* SiC (P3m1): r²SCAN volumetric mass density 3.224 g cm⁻³, average nearest-neighbor distance ⟨d_NN⟩ 1.884 Å, length of lattice vector a 3.077 Å, length of lattice vector c 12.59 Å, shortest interatomic distance involving Si 1.884 Å [experimental value: SiC (hexagonal, P63mc): density 3.2 g/cm³ (300 K)]
* AlGaP2S6, free-standing 2D crystal: PBE EA 3.67 eV
* Mg2SSe (R3m): HSE06 calculated direct band gap 3.748 eV
* MgZnW2O8 (P2), +3% biaxial strain in the (001) plane, other dimensions held: PBE (remark: without LO-TO splitting) ω_max(Γ) 847 1/cm
* Zn4GeSiO8 (I-4), -1% uniaxial strain along [110]: PW91 calculated direct band gap 2.346 eV
* HfSiC2 (R3m): r²SCAN static ε_r 15.3
* Lu2IrCoC2 (Pmmm): r²SCAN DOS near E_F (about ±0.2 eV) 0.468 states/eV per atom
* RbMnCrF6 (Imma): r²SCAN highest spin magnetic moment among all atomic sites 4.600 μ_B
* MoSSe (P-6m2): r²SCAN (remark: doubtful: it includes the strain energy of another functional's geometry) heat of formation -0.84 eV atom⁻¹
* GeSn3O8 (C2/m): PBE volume 12.1 A^3/atom
* FeNi3B2 (Fmm2), +3% uniaxial strain along [010]: PBEsol (remark: not the ground state) magnetization M 0.35 μB/atom
* CsKPb2I6 (P4/mmm): PBEsol (remark: without LO-TO splitting) ω_max(Γ) 120 1/cm
* Fe2CoPd (P4/mmm): SevenNet-l3i5 (machine-learned potential) (remark: doubtful: it relaxed to a cell whose proportions differ from the given one's by over 8%) volume 12.7 A^3/atom
* Ru4Ge3Si (R3), +2% biaxial strain in the (0001) plane: r²SCAN perpendicular strain ε_⊥ along the (0001) normal -1.050 %
* vanadium(II) oxide (VO) (R-3m), +0.5% uniaxial strain along [0001]: PBE+U highest spin magnetic moment among all atomic sites 2.509 μ_B, strain energy E_s -0.003 meV atom⁻¹, longitudinal stress in uniaxial tension (+) or compression (−) 0.848 GPa
* MnFePtCo (Pmmm), -0.5% biaxial strain in the (100) plane: PBE calculated band-gap energy 0.00 eV